Calculated properties

a single Ni adatom on Ag(100) was studied in r2SCAN+rVV10, where its distance to the nearest Ag atom (at its lowest site) equals 2.53 Å, its height above the clean surface's outermost atom (at its lowest site) equals 1.40 Å, its Bader charge (at its lowest site) equals 0.11 e and its magnitude of its Hirshfeld spin moment (at its lowest site) equals 1.02 μB.